First-principles data

- orthorhombic Al₅B₂P₇ in Imm2, (001) in-plane biaxial strain of +3%: DFT-PBE directionally averaged hole effective mass (harmonic mean) 0.316 m0
- ZnSnO2 in P4mm: DFT (LDA) directionally averaged hole effective mass (harmonic mean) 1.173 m0
- InAl3N4 in P3m1, at 8 GPa: r²SCAN+D3(BJ)-ATM directionally averaged hole effective mass (harmonic mean) 0.785 m0
- Mg5ZnO6 in C2/m, +2% biaxial strain in the (001) plane: DFT-PBE (remark: doubtful) directionally averaged hole effective mass (harmonic mean) 2.333 m0
- corundum-type Ga₂O₃, +2% strain applied along the [0001] axis: GLLB-SC directionally averaged hole effective mass (harmonic mean) 1.438 m0
- orthorhombic In₂AlN₃ in Immm: DFT (LDA) directionally averaged hole effective mass (harmonic mean) 0.507 m0
- monoclinic SnSi₂O₆ in C2, (001) in-plane biaxial strain of -1.6%: revTPSS directionally averaged hole effective mass (harmonic mean) 2.971 m0, strain energy per atom 2.389 meV/atom, mean biaxial stress (tension positive) -0.927 GPa
- Sr2TiSnO6 in Fm-3m, +2% biaxial strain in the (001) plane, other dimensions held: DFT-PBEsol (remark: doubtful) directionally averaged hole effective mass (harmonic mean) 1.124 m0
- orthorhombic AlB₃N₄ in Pmm2: vdW-DF2 (remark: doubtful) directionally averaged hole effective mass (harmonic mean) 1.185 m0
- tetragonal CdZrO₂Br₂ in P4mm, P = 2 GPa: r²SCAN+rVV10 directionally averaged hole effective mass (harmonic mean) 1.552 m0
- hexagonal ordered Ge₁.₅Si₁.₅N₄ in P-6, (0001) in-plane biaxial strain of -2%: DFT-PBEsol directionally averaged hole effective mass (harmonic mean) 1.278 m0, strain energy per atom 13.67 meV/atom, mean biaxial stress (tension positive) -9.547 GPa
- In₃GaSe₃S, free-standing 2D crystal, both in-plane lattice constants changed by +1.5%: DFT-r2SCAN (remark: doubtful) directionally averaged hole effective mass (harmonic mean) 2.754 m0